DFT results

compound & symmetry & system & method & E$_{form}$ [eV] \\
\hline
Ni$_{5}$Pt$_{7}$ & P2/m & neutral platinum monovacancy (next to 7 Ni and 5 Pt), supercell size: 24 atoms, chemical potential limit: Pt-rich & MACE-MPA-0 (machine-learned potential) & 1.49 \\
Mg14NiSn & Amm2 & neutral Mg vacancy (site 1 of 7), 32-atom cell, from the pure elements & r2SCAN+rVV10 & 0.91 \\